Calculated properties

According to r2SCAN+rVV10, C$_3$HO$_6$Tb (Pnma, #62) (remark: has imaginary modes) has a softest phonon mode frequency (negative if unstable) of -40 cm-1 and a high-frequency edge of the phonon DOS of 3146 cm-1.